Computed values

Formula  Space group  System  Method  Remark  Result  experiment
wurtzite CuCl  P63mc  -  CHGNet 0.3.0 (machine-learned potential)  -  shear modulus (VRH average) 12.21 GPa; aggregate Young's modulus Y (VRH) 34.21 GPa; elastic stiffness c11 79.61 GPa; elastic stiffness c12 52.76 GPa; elastic stiffness c13 42.98 GPa; elastic stiffness c33 81.73 GPa  CuCl (F-43m): Young's modulus 24.8 GPa; CuCl (zincblende, F-43m): shear modulus 8.78 GPa (Hill average from single-crystal stiffnesses, ultrasonic pulse)
CdPbS2  Pmmn  lattice fixed to that of MgPbS2  PBEsol  -  mean nearest-neighbor separation 2.689 Å; average distance from the Cd site to its 6 nearest neighbors 2.709 Å  -
NaLaZn2Cd2P4  Pm  +1% uniaxial strain along [010]  PBEsol  -  d_max from Cd to its first coordination shell 2.623 Å; average lateral strain -0.276 %  -
Ba2ZrTiO6  P4/mmm  +1% biaxial strain in the (100) plane  rigid-ion Morse (force field)  -  total energy per atom referenced to zero strain 2.910 meV atom⁻¹; half-trace of the in-plane stress tensor (compression negative) 3.327 GPa  -
ordered Cd0.25Mg0.75S0.625Se0.375  P3m1  +3% isotropic strain within the (0001) plane  PBEsol  -  orientationally averaged effective hole mass (harmonic average) 0.445 m0; total energy per atom referenced to zero strain 11.69 meV atom⁻¹; half-trace of the in-plane stress tensor (compression negative) 2.576 GPa  -
MoS2  -  sheet, +1.5% uniaxial strain along a shortest lattice vector  PBEsol  -  total energy per atom referenced to zero strain 2.357 meV atom⁻¹; σ_2D (uniaxial, tensile positive) 1.873 N/m  -
LiNbS3  R3c  under biaxial strain of -4.5% in the (0001) plane, other dimensions fixed  PBE  -  m_e* 0.55 m0  -
Mg2Si  Fm-3m  -  r²SCAN+SOC  -  theoretical VBM–CBM gap 0.43 eV  band gap 0.77 eV (antifluorite, 0 K)
L12 Pt3Fe  Pm-3m  -  PW91  not the ground state  magnetic moment per atom 1.05 μB/atom  Pt3Fe (disordered, Fm-3m): saturation moment per atom 1 μB (disordered by plastic deformation, 24.9 at.% Fe)
HfCoNiSi2  I-4m2  -0.8% biaxial strain in the (001) plane  r²SCAN  -  theoretical VBM–CBM gap 0.00 eV  -
Heusler Co2MnGa  Fm-3m  under 4 GPa pressure  PBE  -  electronic density of states near the Fermi level (within about 0.2 eV) 0.559 states/eV per atom; average Fermi velocity 2.064 10⁵ m/s; spin polarization near E_F 72.09 %; maximum spin magnetic moment on a single atom 2.621 Bohr magnetons  Co2MnGa (L21, Fm-3m) at ambient pressure: ordered moment 3 μB (for Mn)
GaAl2As2P  Cm  -  PET-OMAD-S (machine-learned potential)  -  cell volume per atom 22.0 Å³ per atom  -
TaNbC  P2/m  -0.5% biaxial strain in the (001) plane  PBEsol  -  cell volume per atom 13.6 Å³ per atom  -
ordered MoTiSi1.5Ge0.5  Pm  -0.5% isotropic strain within the (001) plane  PET-OMAD-S (machine-learned potential)  -  cell volume per atom 14.8 Å³ per atom  -
TiNiSi2  P4/mmm  uniaxially strained by +1% along [001]  PBEsol  -  average lateral strain -0.286 %  -
WSbBi  Pmn21  -  PW91  -  electronic density of states near the Fermi level (within about 0.2 eV) 0.506 states/eV per atom  -
Bi2SbNi3O9  C2/m  -  PBE+U  -  magnetic moment per atom 0.34 μB/atom  -
MgZnSe2  R-3m  +1% uniaxial strain along [0001]  PBE  -  average lateral strain -0.226 %  -
ordered K0.5Na0.5TaO3  P4/mmm  -  PBE  -  elastic stiffness c33 428.9 GPa; elastic stiffness c44 82.66 GPa; Poisson's ratio (Hill) 0.251; v_L (polycrystal) 7.154 km/s; isotropic aggregate V_S 4.124 km/s; Debye characteristic temperature from elastic data 582.2 K  -
FeCu  R-3m  -  PET-OMat-S (machine-learned potential)  -  cell volume per atom 11.7 Å³ per atom  -
Cr2WHfN4  P3m1  -1% isotropic strain within the (0001) plane  PBEsol  doubtful  a 2.783 Å; unit cell dimension c 21.96 Å; density 11.78 g/cm3; mean nearest-neighbor separation 2.073 Å; minimum first-shell coordination distance d_min of Cr 2.003 Å; d_max from Cr to its first coordination shell 2.101 Å  -
BeY2P2S  P-6m2  -  r²SCAN  -  m_e* 0.60 m0  -
ordered Ga0.5Al0.5As  Cm  -  PET-MAD-S 1.6 (machine-learned potential)  -  E_form -0.52 eV/atom  -
ordered W0.75Mo0.25O3  Pmm2  -2.4% isotropic strain within the (001) plane  PBE  -  a 5.219 Å; length of lattice vector b 10.44 Å; unit cell dimension c 4.183 Å; density 6.113 g/cm3; mean nearest-neighbor separation 1.809 Å; minimum first-shell coordination distance d_min of W 1.747 Å  -